DFT results

Compound	Space group	Theory	Remark	Effective mass of electrons [m_0]
BaSrLaTaO₆	Cm	PBEsol	-	0.88
InGa₃Ge₄O₁₄	R3̄m	PBEsol	-	0.19
Ga₄AlP₂Sb₃	Cm	rev-vdW-DF2	doubtful	0.05
ZnCdAs₂O₇	Cc	PBEsol	-	0.28
NaCaCO₃F	P6̄m2	TASK	-	1.51
LiSb3O4Br2	Amm2	PBEsol	-	0.55
CaPdTe	F4̄3m	LAK	-	0.07
CdHg₂In₃Sb₃O₃	Cm	r²SCAN+rVV10	-	0.12
Ba₃CaS₄	P4/mmm	mTASK	-	0.49
Ca₄Zn₂SbAsBi₂	Cm	r²SCAN	-	0.32
CsRb₂Au₃Br₆	C2/m	r²SCAN	-	0.62
Cu₂ZnCl₄	P4̄2m	r²SCAN+SOC	-	0.36
HgAlSBr	P3m1	rVV10	-	0.25
LiInO2	P3m1	mTASK	-	0.44
NaAgSe	P6₃/mmc	r²SCAN	doubtful: the gap is so narrow that the bands may be inverted	0.04
ScGaAl₃N₅	Imm2	revTPSS	-	0.48
zinc indium selenide	P4̄2m	optB88-vdW+U	-	0.11
AgZnVS₂O₂	C2	TASK	-	1.26
calcium disulfide	Immm	r²SCAN	-	0.34
CdIn₂SeTe₃	P1	LDA	-	0.07
LiNbPtZn	F-43m	PBEsol	-	0.21
Hf₃SeS₅	R3	rev-vdW-DF2	-	0.57
BaSrTiTe₄	P2₁/m	optB88-vdW	-	1.25
Rb₃Na₂I₅	Immm	r²SCAN	-	0.31
BeMg3Se4	R3m	PBEsol	-	0.19
Be₃Hg₂ZnTe₆	P3m1	r²SCAN	-	0.12
Pb₂SnSiAs₄	I4̄	r²SCAN	-	0.48
Na2HfCl4Br2	I4/m	r²SCAN	doubtful	3.24
CsKIn2Cl6	R3	r²SCAN	-	0.48
Cd₄S₂SeTe	Amm2	r²SCAN	-	0.11
Ga2AlPSb2	Imm2	LAK	-	0.27
HfZrPtS₆	P3m1	r²SCAN+rVV10	-	0.64